Computed values

Formula, Space group, Case, Theory, Remark, Surface energy [J/m2]
(11-20) InMnGaF6 surface, P312, 10.9 Å film, HSE06, -, 0.31
(1 0 0) Ta5Pt surface, C2/m, 9.6 Å film, SG4, doubtful: it includes the strain energy of another functional's geometry, 3.69
Cu2Ru3O8, C2/m, "(100) surface, 4.7 Å film", r²SCAN+rVV10, doubtful, 0.64
CaIr2O6, P-31m, "(11-20) surface, 5.2 Å film", r2SCAN, -, 1.24